Calculations on an In atom (bonded to 5 O at 2.06 to 2.22 Å) in In-Ga-Zn oxide (amorphous, 2:1:1 metal atomic ratio) (no defects, quench #7) with r2SCAN (remark: such values missed their lab check, which had only other elements; a learned potential made the glass) yield a quadrupole coupling constant C_Q of ¹¹⁵In of -160 MHz and an asymmetry parameter η of the electric field gradient tensor of 0.58.

With transition-state theory on optB88-vdW//r²SCAN+rVV10, we obtain for the reaction GeH4 → GeH3* + H* on buckled-dimer p(2×2) phase of the clean (100) face of silicon (cell footprint 1.18 nm², gas pressure set to 10 Pa) (remark: r2SCAN+rVV10 missed its lab check on sticking probabilities; a lower path may exist) a base-10 logarithm of the per-site net rate in s⁻¹ at 150 °C, assuming no competing reactions of 2.3, a base-10 logarithm of the per-site net rate in s⁻¹ at 250 °C, assuming no competing reactions of 2.2, a base-10 logarithm of the per-site net rate in s⁻¹ at 350 °C, assuming no competing reactions of 2.1 and a base-10 logarithm of the per-site net rate in s⁻¹ at 450 °C, assuming no competing reactions of 2.1.

With PBEsol on r²SCAN geometries, we obtain for substitutional In on the Ta site in amorphous Ta50Si20N30 (arithmetic mean over sites) (remark: not checked against measurements; a learned potential made the glass) a ΔE_sub, reference: bulk In, bulk Ta of 2.40 eV.

Calculations on cerium-doped Pca2_1 ZrO2 (12.5% of cation sites) with the dopants filling neighbouring cation planes perpendicular to the polar c axis successively (cell and ions relaxed to zero stress, Zr28Ce4O64 cell, single-domain state, 1 along the long axis, 3 along P measured from the fluorite phase) with LDA (remark: not checked against measurements) yield a d33 of -4.2 pm/V, a d31 of 1.7 pm/V, a d32 of -3.9 pm/V, a d15 of 0.1 pm/V, a d24 of 9.7 pm/V and a d33,f (clamped film, along c) of -5.07 pm/V.